Calculated properties

Task: estimate the LDA result for a nanosheet of ordered InSe0.75S0.25.
Answer: hole effective mass (harmonic mean over directions) 4.187 mₑ

Q: What does PBEsol give for rutile GeO2 (P42/mnm, tetragonal) (under an applied pressure of 3 GPa)?
A: The hole effective mass (harmonic mean over directions) is 1.250 mₑ.

Q: What does r2SCAN+D3(BJ) give for SI2 (P42/mnm) (on the lattice of SeI2)?
A: The hole effective mass (harmonic mean over directions) is 2.095 mₑ, the Hill-averaged shear modulus G_H is 3.25 GPa, the Hill-averaged Young's modulus is 8.29 GPa, the elastic tensor component C11 is 5.09 GPa and the elastic tensor component C12 is 4.56 GPa.

Task: estimate the PBE result for ordered W0.25Mo0.75Te2 (Pmm2, orthorhombic) (remark: doubtful).
Answer: hole effective mass (harmonic mean over directions) 1.511 mₑ

Task: estimate the PBE+SOC result for ZrSiO4 (F-43m, cubic) (under an applied pressure of 5 GPa) (remark: doubtful).
Answer: hole effective mass (harmonic mean over directions) 2.251 mₑ

Q: What does LDA+U give for Ba2ZrTiO6 (Amm2, orthorhombic) (-0.5% strain applied along the [100] axis)?
A: The hole effective mass (harmonic mean over directions) is 1.323 mₑ.

Q: What does WC give for ZnAl2ZrN4 (Pm, monoclinic) (remark: doubtful)?
A: The hole effective mass (harmonic mean over directions) is 2.275 mₑ.

Task: estimate the PBE result for ordered GaP0.75As0.25 (Cm, monoclinic) (-3% strain applied along the [010] axis).
Answer: hole effective mass (harmonic mean over directions) 0.170 mₑ, energy difference ΔE with respect to the unstrained lattice 8.189 meV/atom and uniaxial stress σ (positive in tension) -4.028 GPa

Task: estimate the LDA result for MnPbS2 (C2/m, monoclinic).
Answer: hole effective mass (harmonic mean over directions) 0.312 mₑ and largest on-site spin moment 4.389 μ_B

Q: What does PBEsol give for Ca2H3PO6 (P-62m, hexagonal) (+1.2% strain applied along the [0001] axis) (remark: doubtful)?
A: The hole effective mass (harmonic mean over directions) is 1.363 mₑ.

Task: estimate the rSCAN result for a nanosheet of CuBr (remark: doubtful).
Answer: hole effective mass (harmonic mean over directions) 1.515 mₑ

Task: estimate the r²SCAN result for ordered Ge0.75Si0.25O2 (C2/m, monoclinic) (-2.4% strain applied along the [001] axis).
Answer: hole effective mass (harmonic mean over directions) 1.345 mₑ, energy difference ΔE with respect to the unstrained lattice 4.039 meV/atom and uniaxial stress σ (positive in tension) -5.835 GPa